DFT results

Within HSE06+D3(BJ), Ba4Cd4P4BrCl3 [R3m] (remark: doubtful: it includes the strain energy of another functional's geometry) is found to have an alloy formation enthalpy from the R3m parent compounds BaCdPCl and BaCdPBr of 1.463 meV per atom. The (100) surface of PbSnS2 [Pmmn] (4.1 Å film) was studied in HSE06, where its calculated smallest direct gap equals 2.312 eV. Within r2SCAN, the point defect Ni_{Co}[0] in Co2Pt6Ni [Fmmm] (27-atom cell, from the pure elements) is found to have an energy of formation of 0.11 eV. Within SevenNet-l3i5+D3(BJ) (machine-learned potential), CsLiTeBr5Cl [P1] is found to have a transverse sound velocity v_t of the polycrystalline aggregate of 1.164 km/s and a Debye temperature from elastic constants of 116.7 K. Within rev-vdW-DF2, a neutral Mo vacancy (site 4 of 4) in Mo4SSe5Te2 [P3m1] (36-atom cell, from the pure elements) is found to have an energy of formation of 3.80 eV. Within r2SCAN, the point defect B_{i}[0] in Ba2Pd3AgSb4 [P-4m2] (30-atom cell) is found to have a largest displacement magnitude among host-lattice atoms of 0.493 Å. Sr3Cu2Ge3 [Cmcm] was studied in PBEsol, where its Debye temperature from elastic constants equals 253.6 K. Within HSE06, the point defect Ta_{Lu} in Lu2Si2O7 (lutetium disilicate) [C2/m] (1 in 6) is found to have a substitutional energy of 5.57 eV. Within HSE06, the point defect V_{S}[0] (site 1 of 3) in Mg2Zn3S5 [I-4m2] (50-atom cell, from the pure elements) is found to have an energy of formation of 4.19 eV. Tl2MnSnCl6 [R-3] was studied in HSE06 (remark: not the ground state), where its calculated maximum gap around the Fermi energy equals 3.074 eV, its calculated highest occupied to lowest unoccupied eigenvalue gap equals 3.074 eV and its maximum local spin moment equals 4.548 μB. Cd2SSe [R3m] was studied in TM, where its calculated maximum gap around the Fermi energy equals 0.772 eV and its calculated highest occupied to lowest unoccupied eigenvalue gap equals 0.772 eV. Within PBEsol, SrRu2O6 [P-31m] (remark: doubtful: two programs disagree under PBEsol) is found to have a reflectance (589 nm) of 8.012 % and a RI at 589 nm of 1.767. The point defect Si_{Ge} in GeS2 (germanium(IV) sulfide) [I-42d] (1 in 16) was studied in r2SCAN, where its lattice constant a equals 5.673 Å, its lattice constant c equals 8.992 Å, its average distance from the dopant site to its 4 nearest neighbors equals 2.137 Å and its change in average atomic volume equals -0.496 %. A slab model of the (11-20) surface of HgZnS2 (about 8 Å thick (on the ordered crystal's own axes), with Te for the outermost S) was studied in PBEsol, where its calculated smallest direct gap equals 1.451 eV. The point defect Te_{Y}[0] (next to 3 In, 2 Te and 10 Y) in Y10In3Te3 [P-62m] (32-atom cell) was studied in HSE06, where its DOS within ~0.4 eV of E_F equals 0.638 states/eV per atom. Within PBEsol+DMFT, CrMn2Ga [P4/mmm] is found to have a largest local d moment surviving at long times in the paramagnet of 3.376 μB and an instantaneous d-shell moment (maximum over sites) of 3.708 μB. Within LDA, TiHf5NbC7 [Cm] is found to have a DOS within ~0.4 eV of E_F of 0.206 states/eV per atom. Within OFR2, the point defect Lu_{Sc} in ScTi3 [P6_3/mmc] (1 in 6) is found to have a DOS within ~0.4 eV of E_F of 1.236 states/eV per atom. Within rev-vdW-DF2, WTiSi2 [Pmn2_1] (remark: doubtful: it includes the strain energy of another functional's geometry) is found to have a ΔH_f of -0.36 eV per atom. A (001)-oriented surface of LaAs2 (lanthanum diarsenide) [P2_1/c] (15.2 Å film) was studied in HSE06, where its calculated smallest direct gap equals 0.818 eV. The point defect Hg_{Al} in Heusler TiCo2Al [Fm-3m] (1 in 8) was studied in r2SCAN, where its lattice constant a equals 5.827 Å, its average distance from the dopant site to its 8 nearest neighbors equals 2.619 Å and its change in average atomic volume equals 1.447 %. The (110) surface of RuPt5 [P4/mmm] (3.9 Å film) was studied in HSE06 (remark: doubtful), where its DOS within ~0.2 eV of E_F equals 0.659 states/eV per atom. Within PET-OMAD-S (machine-learned potential), Hf4C2AsSe [P-6m2] is found to have a volume per atom of 15.4 Å³/atom. Neutral antisite vanadium on the Fe sublattice in V6MoFe [Pm-3] (32-atom cell) was studied in PBEsol, where its DOS within ~0.4 eV of E_F equals 1.151 states/eV per atom.